Calculated properties

Hf(BH₄)₄ (P4̄3m) was studied in HSE06, where its calculated smallest direct band-gap energy Eg,dir equals 6.74 eV, its calculated fundamental gap including spin–orbit effects equals 6.71 eV and its calculated minimum direct band gap with spin-orbit coupling equals 6.71 eV. Within HSE06, Ni₆SnSi (P4/mmm) is found to have a largest absolute integrated magnetization in any Ni atomic sphere of 0.83 Bohr magnetons.